First-principles data

amorphous HfO2 with 6.7 OH per nm², reaction O-H* + ZrCp(NMe2)3 → O-Zr(C5H5)(NMe2)2* + HNMe2 (ZrCp(NMe2)3 = (cyclopentadienyl)tris(dimethylamido)zirconium) at a full inhibitor layer of (dimethylamino)trimethylsilane (bound by SiMe3(NMe2) + H* → SiC3H9* + C2H7N; 2.5 per nm²), 1.19 nm² cell, gas at 10 Pa by transition-state theory on optB88-vdW//r2SCAN+rVV10 (remark: not checked against measurements; a surface atom is drawn up, over an unknown barrier; an unconfirmed saddle; one patch of a glass that a learned potential made; with estimated vibrations) => Arrhenius parameter Ea for the rate constant from the adsorbed state at 250 °C 1.98 eV, log10 of the surface reaction rate constant relative to the adsorbed state, k in s⁻¹, T = 250 °C -9.4, log10(k_rev/s⁻¹) at 250 °C 4.6, log10 γ (γ = reaction probability per collision) at 250 °C -19.0
bare Ru(0001), reaction CoCp2 → C10H9Co* + H* (by C-H scission; CoCp2 = bis(cyclopentadienyl)cobalt) at a full inhibitor layer of (dimethylamino)trimethylsilane (bound by SiMe3(NMe2) → SiC5H14N* + ½ H2; 1.9 per nm²), 1.57 nm² cell, gas at 10 Pa by transition-state theory on r2SCAN+rVV10 (remark: not checked against measurements; an unconfirmed saddle; the inhibitors move aside, over an unknown barrier; with estimated vibrations) => Arrhenius parameter Ea for the rate constant from the adsorbed state at 250 °C 0.45 eV, base-10 logarithm of the Arrhenius A factor for reaction from the adsorbed precursor state in s⁻¹ at 250 °C 11.7, log10 of the surface reaction rate constant relative to the adsorbed state, k in s⁻¹, T = 250 °C 7.4, log10(k_rev/s⁻¹) at 250 °C 5.6, log10 γ (γ = reaction probability per collision) at 250 °C -4.0
amorphous SiO2 with 4.1 OH per nm², reaction O-H* + HfCl4 → O-HfCl3* + HCl at a full inhibitor layer of (dimethylamino)dimethyl(3,3,3-trifluoropropyl)silane (bound by SiMe2(C2H4CF3)(NMe2) + H* → SiC5H10F3* + C2H7N; 2.1 per nm²), 1.45 nm² cell, gas at 10 Pa by transition-state theory on r2SCAN+rVV10 (remark: not checked against measurements; one patch of a glass that a learned potential made; the slab has a lower form; with estimated vibrations) => Arrhenius parameter Ea for the rate constant from the adsorbed state at 250 °C 0.86 eV, base-10 logarithm of the Arrhenius A factor for reaction from the adsorbed precursor state in s⁻¹ at 250 °C 13.1, log10 of the surface reaction rate constant relative to the adsorbed state, k in s⁻¹, T = 250 °C 4.8, log10(k_rev/s⁻¹) at 250 °C 10.8, log10 γ (γ = reaction probability per collision) at 250 °C -6.0
bare TiN(100), reaction MoCl5 → MoCl4* + Cl* at a full inhibitor layer of 2,2,6,6-tetramethyl-3,5-heptanedione (enol) (bound by Hthd → C11H19O2* + ½ H2; 1.7 per nm²), less one molecule per cell,, 1.78 nm² cell, gas at 10 Pa by transition-state theory on optB88-vdW//r2SCAN+rVV10 (remark: not checked against measurements; its electronic state is in doubt; with estimated vibrations) => Arrhenius parameter Ea for the rate constant from the adsorbed state at 400 °C 0.85 eV, log10 of the surface reaction rate constant relative to the adsorbed state, k in s⁻¹, T = 400 °C 6.8, log10(k_rev/s⁻¹) at 400 °C 6.9, log10 of the site-normalized forward reaction rate in s⁻¹ at 400 °C, treating the reaction as irreversible 4.1
β-Si3N4(0001) with 6.0 OH and 6.0 NH per nm², carrying the product of O-H* + Ru(PhEt)(Et-chd) → O-Ru(PhEt)(Et-chd·H)*, reaction Ru(PhEt)(Et-chd·H)* + H2 → RuH(PhEt)* + Et-chd·H2, 1.50 nm² surface unit cell, gas-phase pressure of 10 Pa by transition-state theory on r2SCAN+rVV10 (remark: not checked against measurements; a lower path may exist; the slab has a lower form) => Arrhenius parameter Ea for the rate constant from the adsorbed state at 250 °C 0.72 eV, base-10 logarithm of the Arrhenius A factor for reaction from the adsorbed precursor state in s⁻¹ at 250 °C 10.7, log10 of the surface reaction rate constant relative to the adsorbed state, k in s⁻¹, T = 250 °C 3.7, log10 γ (γ = reaction probability per collision) at 250 °C -9.7
bare Cu(111) slab, reaction Ru(acac)2(CO)2 → Ru(acac)(CO)2* + acac* (Ru(acac)2(CO)2 = bis(acetylacetonato)dicarbonylruthenium), 1.48 nm² surface unit cell, gas-phase pressure of 10 Pa by transition-state theory on optB88-vdW//r2SCAN+rVV10 (remark: r2SCAN+rVV10 missed its lab check on sticking probabilities; a higher saddle may lie on the way; the adsorbed molecule has a nearly broken bond) => Arrhenius parameter Ea for the rate constant from the adsorbed state at 250 °C 0.24 eV, log10 of the surface reaction rate constant relative to the adsorbed state, k in s⁻¹, T = 250 °C 10.3, log10 of the site-normalized forward reaction rate in s⁻¹ at 250 °C, treating the reaction as irreversible 4.1
bare W(110) slab, reaction AlMe2(OiPr) → AlC4H10O* + CH3* (AlMe2(OiPr) = isopropoxodimethylaluminium) at a full inhibitor layer of butanethiol (bound by BuSH → C4H9S* + ½ H2; 6.1 per nm²), 1.48 nm² surface unit cell, gas-phase pressure of 10 Pa by transition-state theory on r2SCAN+rVV10 (remark: not checked against measurements; from a constrained structure, not a true saddle; the inhibitors move aside, over an unknown barrier; the top may be a constrained point on the way into the layer; with estimated vibrations) => Arrhenius parameter Ea for the rate constant from the adsorbed state at 250 °C 3.18 eV, base-10 logarithm of the Arrhenius A factor for reaction from the adsorbed precursor state in s⁻¹ at 250 °C 10.7, log10 of the surface reaction rate constant relative to the adsorbed state, k in s⁻¹, T = 250 °C -19.9, log10 γ (γ = reaction probability per collision) at 250 °C -35.0
bare Mo(110) slab, reaction InCp → C5H4In* + H* (by C-H scission; InCp = (cyclopentadienyl)indium) at a full inhibitor layer of (dimethylamino)trimethylsilane (bound by SiMe3(NMe2) → SiC5H14N* + ½ H2; 2.0 per nm²), 1.54 nm² surface unit cell, gas-phase pressure of 10 Pa by transition-state theory on rev-vdW-DF2//r2SCAN+rVV10 (remark: not checked against measurements; a higher saddle may lie on the way; from a constrained structure, not a true saddle; the inhibitors move aside, over an unknown barrier; the top may be a constrained point on the way into the layer; with estimated vibrations) => Arrhenius parameter Ea for the rate constant from the adsorbed state at 250 °C 0.51 eV, log10 of the surface reaction rate constant relative to the adsorbed state, k in s⁻¹, T = 250 °C 7.1, log10(k_rev/s⁻¹) at 250 °C -4.6, log10 γ (γ = reaction probability per collision) at 250 °C -6.6
amorphous Al₂O₃ with 7.2 OH/nm² after ruthenocene reacts as O-H* + RuCp2 → O-Ru(C₅H₅)* + CpH, reaction Ru(C5H5)* + H2 → RuH(C5H5)* + H* (with that H on an atom that held the fragment), 1.11 nm² surface unit cell, gas-phase pressure of 10 Pa by transition-state theory on rev-vdW-DF2//r2SCAN+rVV10 (remark: not checked against measurements; a bond of the adsorbed molecule is much longer than in the gas; one patch of a glass that a learned potential made; the slab has a lower form) => Arrhenius parameter Ea for the rate constant from the adsorbed state at 250 °C 0.95 eV, log10 of the surface reaction rate constant relative to the adsorbed state, k in s⁻¹, T = 250 °C 4.1, log10 of the site-normalized forward reaction rate in s⁻¹ at 250 °C, treating the reaction as irreversible -5.9
amorphous MoO3 with 4.1 OH per nm² (a model of molybdenum's native oxide), carrying the product of O-H* + Mo(NtBu)2(NMe2)2 → O-Mo(NtBu)2(NMe2)* + HNMe2, reaction Mo(NtBu)2(NMe2)* + H2 → MoH(NtBu)2* + HNMe2, 1.46 nm² surface unit cell, gas-phase pressure of 10 Pa by transition-state theory on HSE06-D3(BJ)//r2SCAN+rVV10 (remark: not checked against measurements; from a constrained structure, not a true saddle; one patch of a glass that a learned potential made; with estimated vibrations) => Arrhenius parameter Ea for the rate constant from the adsorbed state at 250 °C 0.99 eV, log10 of the surface reaction rate constant relative to the adsorbed state, k in s⁻¹, T = 250 °C 2.4, log10 γ (γ = reaction probability per collision) at 250 °C -10.3